* CsCrO2 [Pna21]: r2SCAN+U largest atom-resolved magnetic moment 2.37 μ_B, magnetization 0.47 T, energy of the lowest non-ferromagnetic order relative to the ferromagnetic state 19 meV per magnetic atom